{"compound": "α-cristobalite SiO2(101) surface with 4.9 single silanol groups per nm²", "system": "band of the Si-O stretch of O bonded to Hf and Si (mixed with the Hf-O stretch of O bonded to Hf and Si; one mode per cell) at the reacting site before the step Hf-O-H* + Ti(OMe)4 → Hf-O-Ti(OMe)3* + MeOH (earlier: HfCl4 binds at O-H and loses Cl as HCl, then H2O replaces the grafted group's Cl with OH, releasing HCl (three times)), 1.6 nm² cell", "method": "r2SCAN+rVV10", "average length of the stretching bonds [angstrom]": 1.608, "axial component of the bond's Cartesian interatomic force constant [eV/Å²]": 26.6, "portion of the band attributable to the stated motion [%]": 51}